1. NH adsorbed on Al-terminated Ni2Al3(10-11): rev-vdW-DF2 net QTAIM charge on the adsorbate -1.68 e, work function shift on adsorption at 1 adsorbate per 1.21 nm² -0.19 eV, highest harmonic vibrational frequency of the adsorbate 3365 cm-1
2. pyridine adsorbed on bare Ge(111), with adatoms and rest atoms (2×2), coverage 0.60 per nm², intact: r2SCAN+rVV10 net atoms-in-molecules (Bader) charge on the adsorbate 0.08 e, vacuum level shift upon adsorption -0.97 eV
3. Cl-precovered Ir(111) (7.8 Cl per nm²) with adsorbed CH3CHI, 1.03 nm² cell: rev-vdW-DF2 (remark: the search may have missed a lower arrangement of the layer) net QTAIM charge on the adsorbate 0.20 e, change in surface work function after adsorption -0.61 eV, highest harmonic vibrational frequency of the adsorbate 3041 cm-1
4. COOH on Rh(111) in the presence of preadsorbed acac (1.9 ligands/nm²), 1.57 nm² cell, acac: acetylacetonate: rev-vdW-DF2 net QTAIM charge on the adsorbate -0.25 e, change in surface work function after adsorption 0.13 eV, highest harmonic vibrational frequency of the adsorbate 2875 cm-1
5. Mo(PhEt)2 adsorbed on Mo(321) precovered with 7.8 H per nm², 1.67 nm² cell, PhEt: ethylbenzene: rev-vdW-DF2 (remark: an adsorbate's ring lies on the surface, and has nearly left its metal) net QTAIM charge on the adsorbate -1.45 e, change in surface work function after adsorption -1.33 eV, highest harmonic vibrational frequency of the adsorbate 3089 cm-1
6. N2H4 on C2H5-precovered Ru(0001) (5.9 C2H5/nm²), 1.02 nm² cell: rev-vdW-DF2 net QTAIM charge on the adsorbate 0.17 e, change in surface work function after adsorption -0.51 eV, highest harmonic vibrational frequency of the adsorbate 3376 cm-1
7. Ni(Me-amd)2 adsorbed on Al/Ni-terminated NiAl(110) precovered with 2.4 Me-amd per nm², 1.64 nm² cell, Me-amd: N,N'-dimethylacetamidinate: rev-vdW-DF2 (remark: an adsorbed state may be short-lived) net QTAIM charge on the adsorbate -1.90 e, change in surface work function after adsorption -0.32 eV, highest harmonic vibrational frequency of the adsorbate 3059 cm-1
8. adsorbed OH on a bare monoclinic WO3 (001) surface, coverage 0.92 per nm², intact: r2SCAN+rVV10 net atoms-in-molecules (Bader) charge on the adsorbate -0.10 e, vacuum level shift upon adsorption -0.08 eV, absolute Hirshfeld spin moment of the adsorbate 0.75 μ_B
9. HCl adsorbate on delta-Ni2Si(100) indexed with b < a < c, Ni termination, precovered with SiCl at 9.6 nm⁻², 1.05 nm² cell: rev-vdW-DF2 net QTAIM charge on the adsorbate -0.01 e, change in surface work function after adsorption 0.24 eV, highest harmonic vibrational frequency of the adsorbate 2767 cm-1
10. AlH3(N(CH3)3) adsorbed on Al-terminated RuAl(100) precovered with 7.4 CO per nm², 1.07 nm² cell: rev-vdW-DF2 net QTAIM charge on the adsorbate -0.57 e, change in surface work function after adsorption -0.88 eV, highest harmonic vibrational frequency of the adsorbate 3075 cm-1
11. EtSH adsorbed on bare β-Si3N4(10-10), coverage 0.76 per nm², intact: r2SCAN+rVV10 net atoms-in-molecules (Bader) charge on the adsorbate 0.09 e, vacuum level shift upon adsorption -1.26 eV
12. SiH2I on Si-terminated NiSi2(111) with 5.2 preadsorbed CH2CHCH2 per nm², 1.15 nm² cell: rev-vdW-DF2 (remark: the surface itself rearranges; the layer has a lower arrangement that the search missed; the search may have missed a lower arrangement of the layer) net QTAIM charge on the adsorbate -0.13 e, change in surface work function after adsorption 0.37 eV, highest harmonic vibrational frequency of the adsorbate 2247 cm-1